PBEsol on HSE06 geometries gives a vacancy–Sc defect pair (V_C–Sc_Si) in 4H-SiC (4H polytype, charge -2, spin 1/2, on the hexagonal site of C and the quasi-cubic site of Si, about Cs symmetry, nucleus: Si with 4 C at 1.88 to 1.89 Å, 5.15 Å from the atom with the most spin, mean of 2 alike) (remark: the isotropic part lacks core polarization) an isotropic hyperfine constant a(²⁹Si) of -34.5 MHz and a ²⁹Si anisotropic HFCC A_aniso (A∥ = A_iso + 2A_aniso) of -3.32 MHz.

r²SCAN on HSE06 geometries predicts that a Sn–S defect pair (Sn_Si–S_O) in alpha-quartz SiO2 (space group P3221) (charge +1, spin 1/2, about C1 symmetry, nucleus: Si with 3 O at 1.58 to 1.59 Å and 1 S at 2.17 Å, 2.17 Å from the atom with the most spin) (remark: the isotropic part lacks core polarization) has an isotropic hyperfine constant a(²⁹Si) of 21.9 MHz and a ²⁹Si anisotropic HFCC A_aniso (A∥ = A_iso + 2A_aniso) of 0.59 MHz.